Calculated properties

reaction Ir(hfac)(CO)2* + O* → Ir(CO)2* + CF3C(O)2CHC(CF3)O* on Ir(211) precovered with 5.5 O per nm², 1.82 nm² cell, hfac: hexafluoroacetylacetonate; RPBE//rev-vdW-DF2 (remark: the layer rearranges into a higher form than its reference, and a lower one may exist; the barrier may be too high, as the path starts above the reactants' lowest state; the search may have missed a lower arrangement of the layer; the barrier may be too low, as DFT didn't follow the whole path; DFT didn't follow the whole path); activation barrier with respect to the separately adsorbed reactants 1.25 eV
reaction Rh(EtCp)(cod)* + O* → Rh(cyclo[CH2CH2CHCHCH2CHCHCH])(EtCp)* + OH* on Rh(211) precovered with 7.9 O per nm², 1.78 nm² cell, cod: 1,5-cyclooctadiene; rev-vdW-DF2 (remark: this method missed its lab check on clean surfaces' barriers; the layer rearranges into a higher form than its reference, and a lower one may exist); activation barrier with respect to the separately adsorbed reactants 1.20 eV